DFT results

We ran r2SCAN on a (010) slab of LaAu (No. 63) (5.7 Å film) (remark: doubtful: it includes the strain energy of another functional's geometry) and found that its specific surface energy is 0.75 J/m^2.
When a (110) slab of LiBi (No. 123) (7.1 Å film) is calculated with PBEsol, the specific surface energy is 0.49 J/m^2.
When the (001) surface of rock-salt TiN (Fm-3m) (10.5 Å film) is calculated with r2SCAN (remark: doubtful: it includes the strain energy of another functional's geometry), the specific surface energy is 1.44 J/m^2.
When the (10-10) surface of ReRu (P-3m1) (9.5 Å film) is calculated with PBEsol (remark: doubtful: it includes the strain energy of another functional's geometry), the specific surface energy is 3.29 J/m^2.